Computed values

Compound; System; Method; Quadrupole coupling eQVzz/h of ⁶⁹Ga [MHz]; Net spin on the atom (in its Voronoi cell) [electrons]
GaN; O_N–Li_Ga complex, charge 0, spin 1/2, about Cs symmetry, nucleus: Ga with 4 N at 1.94 to 1.95 Å, 4.38 Å from the atom with the most spin, mean of 2 alike; PBEsol on HSE06 geometries; 1.77; 0.001